| crystal | system | functional | peak total electron-impact ionization cross section [Å²] |
|---|---|---|---|
| gaseous SiHF2Cl | name: chlorodifluorosilane | binary-encounter-Bethe (BEB) theory on Hartree-Fock orbitals with an ωB97M-V threshold | 7.15 |